Computed values

With HSE06 hybrid DFT, we obtain for Ti6SnPb (space group F4132) a computed band gap of 0.00 eV. Calculations on rhombohedral Mn3Co3Si2 (space group R3m) with HSE06 hybrid DFT yield a computed band gap of 0.00 eV. With GGA-PBEsol, we obtain for tetragonal Sn2ZrTiO6 (space group I4mm) a computed band gap of 1.42 eV. Calculations on trigonal AlSiS3 (space group P-31m) with HSE06+D3 yield a computed band gap of 3.30 eV. With BEEF-vdW, we obtain for orthorhombic Sc6Ru3Ir2 (space group Immm) a computed band gap of 0.00 eV. With HSE12, we obtain for rhombohedral LiReO3 (space group R3c) a computed band gap of 0.00 eV. Calculations on Ta3Mo (space group Pmma) with optPBE-vdW yield a computed band gap of 0.00 eV. With HSE06 hybrid DFT, we obtain for a (100)-oriented surface of orthorhombic Y3Sn7 (space group Cmmm) (t_film = 4.4 Å) a computed band gap of 0.00 eV. Calculations on rhombohedral CoSi (space group R-3m) with r2SCAN meta-GGA yield a computed band gap of 0.00 eV. With HSE06+D3, we obtain for an atomically thin sheet of rhombohedral GeSbTe3 (space group R-3) (2L) a computed band gap of 0.89 eV. With GGA-PBEsol, we obtain for a (001)-oriented surface of monoclinic Mg4In3Ga2 (space group C2/m) (t_film = 8.9 Å) a computed band gap of 0.00 eV. Calculations on orthorhombic TiNiAl3 (space group Cmcm) with MS2 yield a computed band gap of 0.00 eV. With optPBE-vdW, we obtain for a (101)-oriented surface of tetragonal ordered Hf2Sn0.5Ge0.5 (space group P4/mcc) (t_film = 8.4 Å) a computed band gap of 0.00 eV. Calculations on a (001)-oriented surface of tetragonal MgNi4As2 (space group P42/mnm) (t_film = 3.7 Å) with PBEsol+DMFT yield a computed band gap of 0.00 eV. With HSE06 hybrid DFT, we obtain for the (10-10) surface of La4AuAg2Ga (space group R-3m) (7.6 Å film) a computed band gap of 0.00 eV. Calculations on orthorhombic WPt5 (space group Cmmm) with HSE06 hybrid DFT yield a computed band gap of 0.00 eV.